Within r2SCAN, RhCu2Al7 [P4/mnc] is found to have a shortest Rh–Al distance of 2.51 Å and a shortest Cu–Al distance of 2.53 Å.
Co2Pt7 [Fmmm] was studied in r2SCAN, where its shortest Co–Pt distance equals 2.64 Å and its Pt–Pt nearest-neighbor distance equals 2.69 Å.
Within r²SCAN+rVV10, C15H12N4S [P-1] is found to have a shortest C–H distance of 1.08 Å, a shortest C–N distance of 1.16 Å, a C–C nearest-neighbor distance of 1.34 Å and a shortest C–S distance of 1.66 Å.
Within r2SCAN, Ba5Ga2Sn [I4/mcm] is found to have a Ga–Ga nearest-neighbor distance of 2.50 Å, a shortest Ba–Ga distance of 3.56 Å and a shortest Ba–Sn distance of 3.71 Å.
Within r2SCAN, Ba2ScVO6 [Fm-3m] is found to have a shortest V–O distance of 1.90 Å, a shortest Sc–O distance of 2.12 Å and a shortest Ba–O distance of 2.85 Å.
Within r²SCAN+rVV10, C5H8N4O2 [Pca21] is found to have a shortest H–N distance of 1.05 Å, a shortest C–H distance of 1.09 Å, a shortest C–O distance of 1.21 Å, a N–N nearest-neighbor distance of 1.29 Å and a shortest C–N distance of 1.33 Å.
Within r2SCAN, CaIr6Ge3Si [P-6m2] is found to have a shortest Ir–Si distance of 2.44 Å, a shortest Ir–Ge distance of 2.45 Å and a shortest Ca–Ge distance of 3.06 Å.
Cs2V2O5 [C2/m] was studied in r²SCAN+U, where its shortest V–O distance equals 1.66 Å and its shortest Cs–O distance equals 3.03 Å.